At the r2SCAN level, ZrTiGe (P4/nmm) shows a formation energy of -0.83 eV per atom.

According to PBE, CdB2S6 (P21/c) has a formation energy of -0.27 eV per atom.

At the PBEsol level, GaMo4S8 (F-43m) shows a formation energy of -0.87 eV per atom.

At the r2SCAN+rVV10 level, Cs3Sb2I3Br6 (P3m1) shows a formation energy of -1.24 eV per atom.

At the HSE06 level, YCuS2 (P212121) shows a formation energy of -1.56 eV per atom.

At the r2SCAN level, BaNb3O6 (P4/mmm) shows a formation energy of -2.83 eV per atom.

At the r2SCAN level, Fe2PtGe (F-43m) shows a formation energy of -0.14 eV per atom.

At the r2SCAN level, PuNi2Si2 (I4/mmm) shows a formation energy of -0.74 eV per atom.

At the r2SCAN0 level, vacancy-ordered double perovskite Rb2HfCl6 (Fm-3m) shows a formation energy of -2.34 eV per atom.

According to r2SCAN, Mn2NiH6 (Immm) has a formation energy of 0.00 eV per atom.

At the r2SCANh level, HgSi2O5 (Cmm2) shows a formation energy of -2.24 eV per atom.

According to r2SCAN, Mg3SiO5 (R-3) has a formation energy of -2.89 eV per atom.

At the r2SCAN level, Li4NiCuN2 (P6/mmm) shows a formation energy of -0.34 eV per atom.

At the r2SCAN+rVV10 level, Y3Bi5Se12 (Pm) shows a formation energy of -1.07 eV per atom.

At the PBE level, LaAlGe (I41md) shows a formation energy of -0.71 eV per atom.

According to r2SCAN+rVV10, RaCa2Cl6 (P-31m) has a formation energy of -2.81 eV per atom.

At the r2SCAN level, Sc6Ni16P7 (Fm-3m) shows a formation energy of -0.81 eV per atom.

At the r2SCAN+rVV10 level, Sr2Zn2O(BO3)2 (P312) shows a formation energy of -2.57 eV per atom.

At the PBE+U level, CsNiO2 (Cmce) shows a formation energy of -1.07 eV per atom.

At the r2SCAN level, Nb4H7 (P-43m) shows a formation energy of -0.26 eV per atom.

According to r2SCAN+rVV10, TlF (P-43m) has a formation energy of -1.85 eV per atom. Experimentally, TlF (Pbcm) has a formation enthalpy of -324.7 kJ/mol (298 K).

At the r2SCAN level, LuNi2 (Imma) shows a formation energy of -0.36 eV per atom.

At the HSEsol level, NaIn3Te4 (I422) shows a formation energy of -0.53 eV per atom.

At the r2SCAN level, ScPt2Be (Amm2) shows a formation energy of -0.91 eV per atom.

According to r2SCAN, CeCo2B2N (I4/mmm) has a formation energy of -0.74 eV per atom.

At the r2SCAN level, Tl2Ca8O9 (R-3m) shows a formation energy of -2.79 eV per atom.

At the PBE level, HfZrO4 (I41/a) shows a formation energy of -3.39 eV per atom.

According to r2SCAN, Be2ZnP2 (P-3m1) has a formation energy of -0.23 eV per atom.

According to r2SCAN+rVV10, ThGeF8 (Cmcm) has a formation energy of -3.54 eV per atom.

At the r2SCAN+rVV10 level, CsLiLu2Se4 (R-3m) shows a formation energy of -1.93 eV per atom.

At the r2SCAN level, BaZn2In2N4 (C2/m) shows a formation energy of -0.25 eV per atom.

According to r2SCAN, RbZn4SbAs2 (R-3m) has a formation energy of -0.32 eV per atom.